Simulation summary

According to DFT-PBEsol, ordered In0.5Ga0.5P0.5Sb0.5 in Pm has an average bond length from In to its 4 closest atoms of 2.668 Å and an average bond length from Ga to its 4 closest atoms of 2.535 Å.
At the DFT-PBEsol level, ordered In0.25Ga0.25Al0.5As0.5Sb0.5 in Fmm2 shows an average bond length from In to its 4 closest atoms of 2.718 Å.
According to DFT-PBEsol, ordered Al0.1In0.1Ga0.8Sb in Pm has an average bond length from In to its 4 closest atoms of 2.775 Å and an average bond length from Al to its 4 closest atoms of 2.657 Å.
At the DFT-PBEsol level, Ga9In2AlN12 in Cm shows an average bond length from In to its 4 closest atoms of 2.112 Å and an average bond length from Al to its 4 closest atoms of 1.886 Å.
At the DFT-PBEsol level, GaIn5P3As3 in Cm shows an average bond length from In to its 4 closest atoms of 2.580 Å and an average bond length from Ga to its 4 closest atoms of 2.465 Å.
According to PBE+D3(BJ), ordered In0.75Ga0.25Se in Pm has an average bond length from In to its 4 closest atoms of 2.674 Å and an average bond length from Ga to its 4 closest atoms of 2.542 Å.
According to DFT-PBEsol, InGaP2 in Cm has an average bond length from In to its 4 closest atoms of 2.524 Å.
At the DFT-r2SCAN level, BAlIn2Sb2As2 in Amm2 shows an average bond length from In to its 4 closest atoms of 2.707 Å.
At the DFT-PBE level, AlInGa4Sb6 in Cm shows an average bond length from In to its 4 closest atoms of 2.839 Å and an average bond length from Al to its 4 closest atoms of 2.710 Å.
According to DFT-r2SCAN, ordered Al0.5In0.5P0.5As0.25Sb0.25 in Pm has an average bond length from In to its 4 closest atoms of 2.631 Å and an average bond length from Al to its 4 closest atoms of 2.491 Å.
According to PBE+D3(BJ), InGaSe2 in Pm has an average bond length from In to its 4 closest atoms of 2.652 Å and an average bond length from Ga to its 4 closest atoms of 2.517 Å.